DFT results

- AlScMgO$_4$ (space group R3m, rhombohedral): SevenNet-l3i5 (machine-learned potential) volume 11.1 Å³/atom
- Zn$_6$CdMgO$_8$ (space group Cm, monoclinic), P substitutional on O (P$_{\mathrm{O}}$) (site 2 of 6), 1 in every 16 substituted: r²SCAN (remark: doubtful) cell spin magnetic moment 0.333 Bohr magnetons, maximum local spin moment 0.092 Bohr magnetons
- AlGa$_2$PAs$_2$ (space group Imm2, orthorhombic), neutral antisite P on the Ga sublattice (P$_{\mathrm{Ga}}$), 30-atom cell, chemical potentials of the pure elements: MACE-MPA-0 (machine-learned potential) formation enthalpy 1.86 eV
- Si (space group Ia-3), (110) surface, 9.3 Å film, hydrogen-capped: GGA-PBEsol valence band maximum below the vacuum level 4.45 eV
- Cu$_2$SrSb$_2$ (space group P4/nmm, tetragonal), neutral antisite Cu on the Sb sublattice (Cu$_{\mathrm{Sb}}$) (5-fold site), 30-atom cell, chemical potentials of the pure elements: r²SCAN+D3(BJ) (remark: doubtful: it includes the strain energy of another functional's geometry) formation enthalpy 2.27 eV
- Al$_2$TeSe, Sn substitutional on Al (Sn$_{\mathrm{Al}}$) (next to 1 Al and 3 Te) in a sheet, 1 in every 18 substituted: GGA-PBE energy of substitution 1.44 eV
- (010) AlGaAsP surface (space group Cm, monoclinic), d$_{slab}$ = 11.8 Å: HSE06@PBE E$_{vac}$ − E$_{CBM}$ 3.96 eV
- InSc$_2$N$_3$ (space group P-3m1, trigonal): r²SCAN lattice constant a 3.232 Å, c lattice constant 7.820 Å, crystal density 5.791 g/cm^3, mean nearest-neighbour (NN) spacing 2.260 Å, shortest nearest-neighbor distance 2.244 Å